Computed values

According to r2SCAN+rVV10, Na2HgCl4 (No. 55) (no spin) has a ΔEf of -1.57 eV per atom.